Q: What does r2SCAN+rVV10 give for CsTlAsH (P3m1, No. 156)?
A: The mean Bader atomic volume of cesium is 39.6 Å3, the mean Bader atomic volume of thallium is 39.5 Å3, the mean Bader atomic volume of arsenic is 35.0 Å3 and the mean Bader atomic volume of hydrogen is 9.8 Å3.